Calculated properties

Calculations on the Pt vacancy on the Pt-terminated (101) surface of I4/mmm Pt2Si (ideal cut, lowest-energy termination) with RPBE (remark: the same calculation in r2SCAN missed its lab check on pure metals' adatoms; this ideal face wouldn't be stable in equilibrium) yield an energy barrier to migration parallel to [010] of 0.98 eV and a diffusion barrier E_m perpendicular to [010] of 1.13 eV.

With PBEsol, we obtain for the Ir adatom on fcc Ir(110) (ideal cut) (remark: the same calculation in r2SCAN missed its lab check) an energy barrier to migration parallel to [-110] of 1.07 eV, a defect formation energy plus migration barrier in the [-110] direction of 1.78 eV, a diffusion barrier E_m perpendicular to [-110] of 1.07 eV and an activation energy Q for diffusion across the [-110] direction, including formation and migration of 1.78 eV.

With PBEsol on r²SCAN geometries, we obtain for Co diffusing interstitially in TiC (No. 225) (remark: not checked against measurements) a migration energy for three-dimensional diffusion of 0.83 eV and a formation energy of the highest transition state for Co migration, referenced to bulk Co of 6.43 eV.

With r2SCAN, we obtain for Hf–Si vacancy pair in Hf2Si (No. 140) (remark: this method missed its lab check on diffusion in compounds; a lower path may exist) an E_m in the basal plane of 1.72 eV and an activation enthalpy of diffusion perpendicular to c, ΔH_f + ΔH_m, at stoichiometry and 300 °C of 7.90 eV.

With r2SCAN, we obtain for diffusion of the As interstitial or interstitialcy along the Σ7 (321)[-111] symmetric tilt grain boundary in diamond-cubic Si (charge 0) (remark: not checked against measurements) a [-111] migration barrier of 2.35 eV, a [1-45] migration barrier of 2.35 eV, a lowest-direction migration energy relative to bulk of 2.19 eV and a migration barrier in the easiest direction minus the bulk's, plus the segregation energy of -1.33 eV.

Calculations on the Ga–vacancy pair moving on the Al sublattice in sapphire (Al2O3) (path: the lowest for long-range travel, charge -3) with r2SCAN (remark: not checked against measurements) yield an activation barrier for hopping of 2.34 eV.

Calculations on Al–vacancy pair on the Zr sublattice in ZrAl (No. 63) with PBEsol (remark: the same calculation in r2SCAN missed its lab check on diffusion in compounds; its lowest form is Al vacancy plus 2 × Al on Zr's site) yield a migration energy along a of 1.76 eV, an activation energy for diffusion along a (formation + migration), stoichiometric crystal at 300 °C of 5.41 eV, an E_m (∥ a) from the lowest metastable minimum on the path of 1.44 eV, an energy of the saddle point for a-axis diffusion above the unreconstructed defect configuration of 1.58 eV, a migration energy along the c axis of 1.64 eV and an activation enthalpy for diffusion parallel to c, ΔH_f + ΔH_m, at stoichiometry and 300 °C of 5.30 eV.

Calculations on diffusion of the Rh self-interstitial in bulk CsCl-type RhAl with r2SCAN (remark: not checked against measurements) yield a barrier to migration of 0.55 eV.

Calculations on an Au vacancy defect (Vac_{Au}) in AuAl (No. 11) (cell with β = 92°) with RPBE (remark: the same calculation in r2SCAN missed its lab check on diffusion in compounds; a lower path may exist; the path runs obliquely to this direction) yield an E_m across (100) of 1.08 eV, an E_a for diffusion across (100) (formation + migration), stoichiometric crystal at 300 °C of 1.73 eV, an E_m across (001) of 1.08 eV and an E_a for diffusion across (001) (formation + migration), stoichiometric crystal at 300 °C of 1.73 eV.

Calculations on Al on Mo's site paired with one Mo vacancy in Al8Mo3 (C2/m) (cell with β = 101°) with r2SCAN (remark: this method missed its lab check on diffusion in compounds; a lower path may exist; uses lower magnetic states in which it wasn't relaxed; the path runs obliquely to this direction) yield a migration energy along the c axis of 5.65 eV, an activation enthalpy for diffusion parallel to c, ΔH_f + ΔH_m, at stoichiometry and 300 °C of 9.35 eV and a c-direction migration barrier E_m (reference: lowest metastable intermediate on the path) of 5.07 eV.

Calculations on diffusion of the Sc vacancy along the coincidence interface of Al3Sc(111) with Ru(0001) (matched at 3:13 surface cells, rotated by 16.1°, Ru strained by 2.7% and 2.7%) with RPBE (remark: the same calculation in r2SCAN missed its lab check; an idealized interface) yield a [10-1] migration barrier of 1.89 eV, a [-12-1] migration barrier of 1.89 eV, a lowest-direction migration energy relative to bulk of -1.34 eV and a migration barrier in the easiest direction minus the bulk's, plus the segregation energy of -2.08 eV.

With PBEsol, we obtain for Al–vacancy pair on the Ti sublattice in Al2Ti (No. 65) (with the a axis shorter than b) (remark: the same calculation in r2SCAN missed its lab check on diffusion in compounds; may not be converged with the cell's size) a migration energy along the b axis of 2.50 eV, an activation energy Q for diffusion ∥ b, defect formation energy plus migration barrier, stoichiometric compound at 300 °C of 4.90 eV and an E_m (∥ b) from the lowest metastable minimum on the path of 2.40 eV.

Calculations on the Os vacancy on the Al-terminated (100) surface of CsCl-type OsAl (ideal cut, lowest-energy termination) with PBEsol (remark: the same calculation in r2SCAN missed its lab check on pure metals' adatoms) yield a saddle-point energy for migration relative to the initial site of 2.63 eV and a diffusion activation energy including the defect formation energy, for the stoichiometric crystal at 300 °C of 3.64 eV.

Calculations on Ru diffusing interstitially in monoclinic HfO2 (No. 14) (path: the lowest for long-range travel within one plane, charge +1) with HSE06 (remark: not checked against measurements) yield an activation barrier for hopping of 3.22 eV and a volume of migration, defined as +∂E_m/∂p of 11.5 Å³.

Calculations on Cu migration by the vacancy mechanism in CaF2 (Fm-3m) (path: the lowest for long-range travel, on Ca's site, paired with a vacancy of Ca, charge -2) with PBEsol (remark: not checked against measurements) yield an activation barrier for hopping of 1.70 eV.

Calculations on the Al adatom on a C15 Al2Sc(100) slab terminated by Sc atoms (ideal cut, lowest-energy termination) with RPBE (remark: the same calculation in r2SCAN missed its lab check on pure metals' adatoms; may include the magnetism of the slab's underside; this ideal face wouldn't be stable in equilibrium) yield an energy barrier to surface migration in the slower of two mutually perpendicular directions of 1.04 eV and a migration energy barrier ΔE_m for the faster of two perpendicular axes in the surface plane of 0.94 eV.

With RPBE, we obtain for diffusion of the Si self-interstitial along the coincidence interface of tetragonal WSi2(110) with Si-terminated 3C-SiC(111) (matched at 4:9 surface cells, rotated by 0.2°, SiC strained by -1.7% and -2.5%) (remark: the same calculation in r2SCAN missed its lab check; an idealized interface) a [-111] migration barrier of 0.96 eV, an in-plane diffusion barrier normal to [-111] of 0.96 eV, a lowest-direction migration energy relative to bulk of 0.55 eV and a migration barrier in the easiest direction minus the bulk's, plus the segregation energy of -3.20 eV.

With HSE06 on r²SCAN geometries, we obtain for vacancy-mediated Cu diffusion in TiN (No. 225) (on Ti's site, paired with a vacancy of Ti) (remark: not checked against measurements; a hybrid on so coarse a k-mesh is unreliable in a metal; activation energies built on it missed their lab check) a migration energy for three-dimensional diffusion of 2.96 eV.

Calculations on In diffusing interstitially in HfZrO4 (No. 7) (an ordered alloy, path: the lowest for long-range travel along one line, charge +1) with HSE06 (remark: not checked against measurements) yield an activation barrier for hopping of 1.41 eV.

Calculations on Hf diffusing interstitially in alpha-quartz SiO2 (path: the lowest for long-range travel along one line, charge +4) with HSE06 (remark: depends on the cell's size; not checked against measurements) yield an activation barrier for hopping of 0.98 eV.

Calculations on the silicon adatom on a (210)-oriented, Si-terminated surface of CsCl-structure RuSi (ideal cut, lowest-energy termination) with PBEsol (remark: the same calculation in r2SCAN missed its lab check on pure metals' adatoms; this ideal face wouldn't be stable in equilibrium) yield an energy barrier to migration parallel to [001] of 0.91 eV and a diffusion barrier E_m perpendicular to [001] of 1.23 eV.

Calculations on vacancy-mediated W diffusion in Mo2N (No. 141) (on Mo's site, paired with a vacancy of Mo) with optB86b-vdW on r²SCAN geometries (remark: not checked against measurements; the host's order may not be its lowest; the perfect host can distort, which makes this less sure; a lower path may be missing; activation energies built on it missed their lab check) yield a migration barrier E_m (∥ [100]) of 2.58 eV and a highest saddle-point energy for solute jumps, relative to the most stable solute–vacancy pair of 2.07 eV.

Calculations on O diffusing interstitially in GaP (path: the lowest for long-range travel, charge 0) with PBEsol (remark: not checked against measurements) yield an activation barrier for hopping of 1.98 eV, a volume of migration, defined as +∂E_m/∂p of -0.7 Å³, a minimum ∂E_m/∂ε_biax over orientations, (001) plane, tensile strain positive of -16 meV/%, a rate of change of the diffusion barrier with equibiaxial tensile strain in the (001) plane, highest value over orientations of 44 meV/%, a lower limit over orientations of the slope of hopping barrier versus tensile strain, uniaxial loading along [110] of -8 meV/% and a max. dE_m/dε over orientations (uniaxial stress ∥ [110], tensile ε > 0) of 37 meV/%.

With PBEsol, we obtain for B migration by the interstitial mechanism in InGaZnO4 (P2/m) (with its cations ordered, path: the lowest for long-range travel along one line, charge +3) (remark: not checked against measurements) an activation barrier for hopping of 1.22 eV.